First-principles data

We ran rev-vdW-DF2//r2SCAN+rVV10 on NMe3 adsorbed on amorphous SiO2 with 2.1 OSiMe3 and 2.1 OH per nm² (molecularly adsorbed at 0.69 per nm²) (remark: not checked against measurements; one small patch, and a learned potential made the glass; the surface is metastable, as it has a lower form) and found that its adsorption energy (negative if bound) is -0.36 eV.
When the etch step *TaOF2 + *F → TaOF3(g) (the Ta is an adatom, and takes F from the terrace) on Ta(110) with a terrace F density of 3.3 per nm² (cell area 1.23 nm²) is calculated with transition-state theory on rev-vdW-DF2//r2SCAN+rVV10 (remark: not checked against measurements; its electronic state is in doubt; the products lie above the transition state), the log10 of the rate constant of crossing the barrier in s⁻¹ (25 °C) is 0.6, the log10 of the rate constant of crossing the barrier in s⁻¹ (250 °C) is 5.9 and the log10 of the rate constant of crossing the barrier in s⁻¹ (600 °C) is 8.8.
When a single Cu adatom on Ir(110) is calculated with transition-state theory on RPBE with PBEsol's prefactor (remark: the same calculation in r2SCAN+rVV10 missed its lab check on barriers), the rate per path of hopping in the second easiest direction (25 °C) is 0.00014 s⁻¹, the rate per path of hopping in the second easiest direction (100 °C) is 0.28 s⁻¹, the rate per path of hopping in the second easiest direction (250 °C) is 1600 s⁻¹ and the rate per path of hopping in the second easiest direction (400 °C) is 190000 s⁻¹.
When the reaction Mo((CH3)3CN)2(N(CH3)2)2* → Mo((CH3)3CN)2(CH3NCH2)(N(CH3)2)* + H* on Mo(111) is calculated with rev-vdW-DF2 (remark: this method puts whole depositions too far uphill), the reaction energy (each species adsorbed separately) is -0.84 eV.
When an O atom (bonded to 2 Si at 1.60 Å with an angle of 138°; 6.1 Å into the amorphous SiO2 from the interface) in a stack of a-Y$_{2}$O$_{3}$/a-SiO$_{2}$ stack is calculated with r2SCAN ΔSCF on HSE06 geometries (remark: atoms' shifts narrowly missed their lab check; one small model of the interface; includes this model's interface dipole), the core-level O 1s binding-energy shift (relative to the mean line inside the amorphous Y2O3) is 3.66 eV.
We ran r2SCAN + harmonic transition-state theory on rescaled RPBE geometries and vibrations on diffusion of interstitial B in Co (Fm$\bar{3}$m, #225) (FM order, B$_{2}$H$_{6}$/H$_{2}$ atmosphere with 1 bar of each gas, extrapolated from the dilute limit with compound formation suppressed) (remark: the same calculation in RPBE missed its lab check on diffusivities; this functional tends to overestimate metals' moments) and found that its log10 of the permeability in atoms/(m s) (100 °C) is -6.0 and its log10 of the permeability in atoms/(m s) (400 °C) is 9.3.
When a Zn atom (bonded to 5 O; 3.99 Å from the defect) at an O vacancy holding two H (charge +2; as one H on metal and a hydroxyl; the missing O was bonded to 2 In, 1 Ga and 1 Zn; nearest metals Ga at 1.7 Å, In at 2.2 Å, Zn at 2.6 Å, In at 2.7 Å and Ga at 3.7 Å) in amorphous In-Ga-Zn oxide (In:Ga:Zn = 1:3:2) is calculated with HSE06 on r2SCAN geometries (remark: such values missed their lab check; a learned potential made the glass), the quadrupole coupling C_Q of ⁶⁷Zn is 16.3 MHz.
We ran r2SCAN+rVV10 on Ca and Sn co-doped wurtzite GaN (16.7% and 16.7% of cation sites, respectively) (single-domain, fully relaxed Ga$_{32}$Ca$_{8}$Sn$_{8}$N$_{48}$ supercell, one special quasi-random structure) (remark: this method missed its lab check) and found that its piezoelectric constant d33 is 7.0 pm/V, its piezoelectric constant d31 is -3.2 pm/V, its piezoelectric constant d15 is -5.3 pm/V and its piezoelectric constant d33,f of a clamped film (along c) is 4.44 pm/V.
When the $\mathrm{Si_{Zn}}$-$\mathrm{Mg_{Zn}}$ associate in wurtzite ZnO (charge +2, atom: Mg with 4 O at 1.94 to 2.06 Å, part of the defect) is calculated with HSE06 ΔSCF on r2SCAN geometries (remark: such values missed their lab check, which had only other elements; the frozen core may make Mg's shifts 10 to 20% too large), the core-level Mg 2p binding-energy shift (relative to Mg on Zn's site at charge 0) is 1.20 eV.
When the recoil ejection of Cu from the surface of initially bare Cu(111), then modified (added H: 13.7 per nm²) (kick along the outward normal to the Cu atom, which has 9 Cu-Cu and 3 Cu-H bonds to the surface and lies 0.79 Å below the highest atom, 0.66 nm² cell at 0 K) is calculated with PBEsol on r2SCAN geometries (remark: the same calculation in r2SCAN missed its lab check on differences between elements' cohesive energies), the frozen-atom removal energy (to take neutral Cu far away with every atom frozen) is 5.52 eV.
We ran r2SCAN+rVV10 on the reaction O-H* + HfCpCl3 → O-HfCl3* + CpH (HfCpCl3 = trichloro(cyclopentadienyl)hafnium) at a full inhibitor layer of bis(dimethylamino)dimethylsilane (bound by SiMe2(NMe2)2 + H* → SiC4H12N* + C2H7N; 1.7 per nm²) on amorphous HfO$_{2}$ surface with an OH density of 6.7 nm⁻² (supercell area of 1.19 nm²) (remark: not checked against measurements; one patch of a glass that a learned potential made) and found that its transition-state energy (relative to the separated reactants) is 0.68 eV, its activation barrier (from the adsorbed state) is 1.23 eV, its shift of the transition-state energy by the inhibitor (inhibited less uninhibited surface, each at its best site) is 1.92 eV, its reaction energy (from the separated reactants to the adsorbed products) is -0.82 eV and its reaction energy (from the separated reactants to the separated products) is -0.15 eV.
When a $\mathrm{Ge_{Si}}$ center in alpha-Si$_{3}$N$_{4}$ (substitutional on Wyckoff site 6c, surrounded by 4 nitrogen atoms at a mean 1.74 Å, atoms taken from and returned to the pure elements) is calculated with rev-vdW-DF2 with HSE06 band edges (remark: not checked against measurements), the formation energy with Fermi level in mid gap is 2.72 eV and the most stable charge with Fermi level in mid gap is 0.00 e.
We ran PBEsol on HSE06 geometries on a $\mathrm{Tc_{i}}$ center in diamond cubic Si (Fd$\bar{3}$m, #227) (charge -1, spin 1, about Td symmetry, nucleus: Si with 4 Si at 2.36 Å, 6.08 Å from the atom with the most spin, mean of 24 alike) (remark: sensitive to the k-mesh; the isotropic part lacks core polarization) and found that its isotropic ²⁹Si hyperfine coupling a is -5.49 MHz and its axial ²⁹Si hyperfine coupling b (A∥ = a + 2b) is -0.34 MHz.
We ran HSE06 ΔSCF on r2SCAN+rVV10 geometries on a surface O atom (bonded to H and 2 Al, and to Ga of the adsorbate; donating 2 H bonds to O; level with the adsorbate-free surface's top heavy atom) beside intact adsorbed GaMe on hydroxylated α-Al2O3(0001), with 15.3 bridging OH per nm² (coverage 0.73 per nm²) (remark: its lab check passed, but had no case like this) and found that its core-level O 1s binding energy (from the vacuum level of the adsorbate-free surface, calibrated to one measured line) is 535.67 eV and its core-level O 1s binding-energy shift (relative to the substrate's own line) is 1.52 eV.
We ran HSE06 on a $\mathrm{Ti_{Hf}}$ center in ordered Hf$_{0.5}$Zr$_{0.5}$O$_{2}$ (Pc, #7) (ordered alloy, lowest-energy configuration for each charge state) (remark: the supercell may bias an open shell's anisotropy; not checked against measurements) and found that its change in formation energy at a hydrostatic volume change of -1.5% (charge -2, Fermi level at the valence band top) is 80 meV, its change in formation energy at a hydrostatic volume change of +1.5% (charge -2, Fermi level at the valence band top) is -72 meV, its change in formation energy at -2% biaxial strain in the (001) plane (charge -2, Fermi level at the valence band top) is 52 meV, its change in formation energy at +2% biaxial strain in the (001) plane (charge -2, Fermi level at the valence band top) is -80 meV, its change in formation energy at -1% strain under uniaxial stress along [100] (charge -2, Fermi level at the valence band top) is -41 meV and its change in formation energy at +1% strain under uniaxial stress along [100] (charge -2, Fermi level at the valence band top) is 35 meV.
We ran scalar-relativistic CCSD(T) on an isolated C⁰–Mn⁰ atom pair (lowest-energy electronic solution found, classical scattering integral over the repulsive part of the pair potential, energy as E$_{CM}$) (remark: not checked against measurements) and found that its momentum-transfer cross section (at 100 eV) is 1.82 Å², its momentum-transfer cross section (at 300 eV) is 1.07 Å², its momentum-transfer cross section (at 1000 eV) is 0.486 Å² and its momentum-transfer cross section (at 3000 eV) is 0.197 Å².
When interstitial O in a non-crystalline In-Ga-Zn mixed oxide (In:Ga:Zn = 1:1:2 by moles of metal) (charge -2, as an oxide ion, with O bonded to Zn at 1.90 Å, Zn at 1.95 Å, Zn at 2.00 Å, In at 2.27 Å) is calculated with r²SCAN (remark: a learned potential made the glass), the highest harmonic wavenumber of the defect's atoms, with the host held is 614 cm-1 and the Bader charge of that O is -1.31 e.
When the reaction O-H* + O-ZnEt* → (O)2Zn* + C2H6 (later ligand exchange; following O-H* + ZnEt2 → O-ZnEt* + C2H6; the grafted Zn is bonded to two O of the surface) on amorphous InGaZnO$_{4}$ surface with an OH density of 6.9 nm⁻² (surface supercell of 1.16 nm²) is calculated with r2SCAN+rVV10 (remark: may be largely strain; one patch of a glass that a learned potential made), the length of the new Zn-O bond in the product is 1.87 Å.
When an F atom (bonded to Si; one of 2 alike) of intact adsorbed SiF2 on bare RuAl(110) surface (coverage 1.00 × 10¹⁴ cm⁻²) is calculated with RPBE ΔSCF on r2SCAN+rVV10 geometries (remark: its lab check passed, but had no case like this), the core-level F 1s binding energy (from the Fermi level, calibrated to one measured line) is 684.89 eV.
When the gas-phase dissociative electron attachment e⁻ + SiMe(NEt2) → SiMe⁻ + NEt2 is calculated with r2SCAN-D4//ωB97X-D3(BJ) (remark: not checked against measurements), the thermochemical threshold energy at 0 K is 2.72 eV.
When *MoO(HCl)(NH) → *MoO(NH) + *HCl on β-Mo$_{2}$N(001) (Mo/N-terminated) is calculated with RPBE//rev-vdW-DF2 (remark: the barrier may be far too high, as the path may not begin at the reactant's lowest pose; only an estimate, as no saddle converged), the activation barrier from the adsorbed reactant is 0.94 eV.
When a $\mathrm{Pb_{Zr}}$ center in tetragonal ZrO$_{2}$ (chemical potentials referenced to the elemental phases) is calculated with rev-vdW-DF2 with HSE06 band edges (remark: not checked against measurements), the formation energy with Fermi level in mid gap is 8.36 eV and the most stable charge with Fermi level in mid gap is 0.00 e.
When anatase TiO$_{2}$ co-doped with 1 Er on Ti and 1 F on O sites per 8 formula units (lowest-energy arrangement identified, unstressed, Cm, a ≤ b in the ideal anatase setting) is calculated with LDA (remark: the same calculation in r2SCAN+rVV10 missed its lab check; functionals disagree on whether it's polar; the cell is polar, so this may be a frozen ferroelectric's response), the soft-mode frequency along a is 270 cm-1, the soft-mode frequency along b is 53 cm-1, the soft-mode frequency along c is 356 cm-1, the soft-mode share of the ionic permittivity along a is 0.34, the soft-mode share of the ionic permittivity along b is 0.17 and the soft-mode share of the ionic permittivity along c is 0.22.
We ran RPBE ΔSCF on r2SCAN+rVV10 geometries on a Cl atom (bonded to Ta) of intact adsorbed TaCl5 on clean C54-TiSi$_{2}$(001) (coverage 0.64 × 10¹⁴ cm⁻²) (remark: not checked against measurements; the thin slab distorts; the surface is metastable, as it has a lower form; at best metastable, as a reacted form is lower; a charge-transfer final state, so the main line may lie higher) and found that its core-level Cl 2p3/2 binding-energy shift (relative to Cl bonded to Ta in gaseous TaCl5, 2.27 Å from its heavy neighbour, after adding the adsorbate-free surface's work function) is -5.00 eV.